- (-111)-oriented monoclinic HfO2 after surface hydroxylation (2.3 × 10¹⁴ terminal and 2.3 × 10¹⁴ bridging OH groups/cm²), S atom (bonded to O and Hf of the surface) of adsorbed atomic S, adsorbed at an areal density of 0.76/nm²: PBEsol ΔSCF on r²SCAN+rVV10 geometries (remark: its lab check passed, but had no case like this; a bond of the surface opens) S 2p3/2 core-level binding energy (CLBE, from the surface's pre-adsorption vacuum level, aligned to one measured peak) 167.56 eV
- zinc-blende ZnS(110), with one H2S for each top Zn, a third of them split into SH and H, surface S atom (bonded to 3 Zn, and to Zn of the adsorbate; 2.0 Å below the adsorbate-free surface's top heavy atom) beside the adsorbed product of the step S-H* + ZnEt2 → S-ZnEt* + C2H6, coverage 0.82 per nm²: PBEsol ΔSCF on r²SCAN+rVV10 geometries (remark: its lab check passed, but had no case like this; the surface is metastable, as it has a lower form; the product may have lower forms) S 2p3/2 core-level binding energy (CLBE, from the surface's pre-adsorption vacuum level, aligned to one measured peak) 166.47 eV, sulfur 2p3/2 core-electron binding energy shift (ΔCEBE) from the same level in the substrate 0.00 eV